crystal & symmetry & case & method & hole mobility μ$_{h}$ at room temperature along the second-highest-mobility axis (AMSET) [cm²/(V s)] & fraction of hole scattering due to polar phonons in the pure crystal at room temperature [%] & hole POP scattering rate at room temperature (undoped crystal) [per ps] & AMSET carrier mobility at a p-type doping level of 10¹⁹ cm⁻³ and T = 300 K [cm²/(V s)] & AMSET electrical conductivity at room temperature for a hole concentration of 10¹⁹ cm⁻³ [S/cm] & maximum p-type power factor along the best axis at room temperature from AMSET [μW/(cm K²)] \\
\hline
α-GeS & - & temperature: 300, carriers: holes, doping: 19 & DFT-r2SCAN & 24 & 94 & 51.2 & 30 & 48 & 14.4 \\
Cd15SnGe16N32 & P1 & temperature: 300, carriers: holes, doping: 19 & DFT-r2SCAN & 3 & 37 & 46.8 & 3 & 5 & 14.9 \\